| formula | system | functional | remark | E_B(Ir 4f7/2) (E_F = 0, calibrated to one experimental line) [eV] | ΔE_B(Ir 4f7/2) relative to the substrate line [eV] |
|---|---|---|---|---|---|
| bare Ir(111) | surface Ir atom (bonded to 9 Ir, and to Cl of the adsorbate; 0.1 Å above the adsorbate-free surface's top heavy atom; one of 4 alike) beside intact adsorbed SnCl4, coverage 0.98 per nm² | RPBE ΔSCF on r2SCAN+rVV10 geometries | its lab check passed, but had no case like this; partly dissociated, with a bond stretched by over 18%; at best metastable, as a reacted form is lower | 60.65 | -0.16 |